Computed values

| formula | symmetry | functional | number of electrons in occupied 5p states per Cs atom | band center ε_5p − E$_{VBM}$ of occupied Cs states [eV] | number of electrons in occupied 3d states per Ti atom | band center ε_3d − E$_{VBM}$ of occupied Ti states [eV] | number of electrons in occupied 3p states per P atom | band center ε_3p − E$_{VBM}$ of occupied P states [eV] |
|---|---|---|---|---|---|---|---|---|
| Cs3Na2TiP3 | Cmce | r²SCAN+rVV10 | 5.9 | -9.50 | 2.7 | -1.33 | 4.5 | -1.12 |